HSE06 run on V_O near the a-Al2O3/a-InGa3Zn2O8 interface, 4.9 Å from interface 1 on the amorphous InGa3Zn2O8 side (remark: one site in one model; a metastable level; the glass itself may hold the carrier; a lower structure may be missing; this method missed its lab check) finished: E(+2/+1) − E_V, with E_V of amorphous InGa3Zn2O8 = 2.71 eV
TASK run on an O vacancy near the interface of amorphous HfO2 on amorphous InGa3Zn2O8, 0.1 Å into the amorphous HfO2 from interface 2 (remark: one site in one model; a metastable level in HSE06; the same calculation in HSE06 missed its lab check) finished: E(+1/0) − E_V, with E_V of amorphous InGa3Zn2O8 = 1.93 eV